At the PBEsol level, Be2Zn2SeTe3 (Cm) shows an ε_s of 10.1.
At the r2SCAN level, Ba2CaO3 (C2/c) (+2.4% shear strain between [001] and [010]) shows an ε_s of 22.5.
At the r2SCAN level, NaLiCa2AsP (Pmm2) (1 + 1 superlattice) shows an ε_s of 10.3.
At the PBEsol level, K2CdSnS4 (C2) shows an ε_s of 9.5.
According to PBEsol, Li2YSbSe4 (P2/m) has an ε_s of 51.0.
At the PBEsol level, Cs2PdH2 (I4/mmm) shows an ε_s of 10.7.
At the r2SCAN level, Mg2In3GaO8 (R-3m) (-2.4% biaxial strain in the (11-20) plane) shows an ε_s of 9.2.
At the r2SCAN level, InGaSTe2 (Cc) (-1.5% biaxial strain in the (001) plane) shows an ε_s of 11.6.
According to r2SCAN, MgCdPtO4 (Imma) has an ε_s of 9.4.
According to PBEsol, Na3In2GaO6 (P-31m) has an ε_s of 12.3.
According to r2SCAN, Mg2Zn2SSe3 (P3m1) has an ε_s of 8.2.
At the PBEsol level, Cs2Bi2O5 (P1) (-2.25% uniaxial strain along [100]) shows an ε_s of 12.7.
At the r2SCAN level, Cs2Na2Mg4SbAs3 (I4mm) (-3.6% biaxial strain in the (001) plane, other dimensions held) shows an ε_s of 10.8.
According to PBEsol, MgCu2SiS4 (I-42m) has an ε_s of 9.1.
According to PBEsol, CsRbHgTe (I-4m2) has an ε_s of 14.6.
At the r2SCAN level, Ag6N2O6SeS (R3) shows an ε_s of 8.7.